At the DFT (PBEsol) level, MnFeGa in I4mm shows a second-order elastic constant C12 of 169.3 GPa, a second-order elastic constant C13 of 152.0 GPa, a second-order elastic constant C33 of 244.0 GPa, a second-order elastic constant C44 of 110.3 GPa, a highest spin moment of any atom of 2.294 μB and a ν_VRH of 0.343.